According to PBE, MnP-type PdSn has a formation energy from the elements of -0.52 eV atom⁻¹. According to PBEsol, orthorhombic ScHf3N in No. 63 has a formation energy from the elements of -0.80 eV atom⁻¹. According to PET-OMAD-S (machine-learned potential), AlSnN2Br in I-4m2 has a formation energy from the elements of -0.23 eV atom⁻¹. According to PBE, rhombohedral RuVO3 in No. 161 has a formation energy from the elements of -1.57 eV atom⁻¹. According to r2SCAN+rVV10, tetragonal MgHg2Te3 in No. 119 (remark: doubtful: it includes the strain energy of another functional's geometry) has a formation energy from the elements of -0.44 eV atom⁻¹. According to PBEsol, monoclinic ordered In1.5Al0.5O3 in No. 8 has a formation energy from the elements of -1.86 eV atom⁻¹. According to LDA, monoclinic Ga8Te3Se3S2 in No. 6 (remark: doubtful: it includes the strain energy of another functional's geometry) has a formation energy from the elements of -0.45 eV atom⁻¹. At the MS2 level, monoclinic HfZr2In3C6 in No. 6 (remark: doubtful: it includes the strain energy of another functional's geometry) shows a formation energy from the elements of 0.39 eV atom⁻¹. At the SevenNet-0 (machine-learned potential) level, monoclinic GaSc2SbSeTe5 in No. 6 shows a formation energy from the elements of -0.78 eV atom⁻¹. According to PBE, tetragonal Cs2PbCdBr5Cl in No. 123 has a formation energy from the elements of -1.38 eV atom⁻¹. According to PBE+D3(BJ), a 2D sheet of monoclinic BiVP2Br2 in No. 6 (layer number N = 1) has a formation energy from the elements of -0.15 eV atom⁻¹. At the PET-MAD-S 1.6+D3(BJ) (machine-learned potential) level, a 2D sheet of orthorhombic ordered Sb2Se1.5Te1.5 in No. 31 (layer number N = 1) shows a formation energy from the elements of -0.12 eV atom⁻¹. According to PBE, monoclinic GaAl5As2P4 in No. 6 has a formation energy from the elements of -0.54 eV atom⁻¹. At the PBE level, a 2D sheet of alpha-GeSe (layer number N = 1) (remark: doubtful: it includes the strain energy of another functional's geometry) shows a formation energy from the elements of -0.21 eV atom⁻¹. According to r2SCAN+D3(BJ), Ga3Te2Se in Cm (remark: doubtful: it includes the strain energy of another functional's geometry) has a formation energy from the elements of -0.48 eV atom⁻¹. According to PBEsol, AlBN2 in Pmn21 has a formation energy from the elements of -1.16 eV atom⁻¹.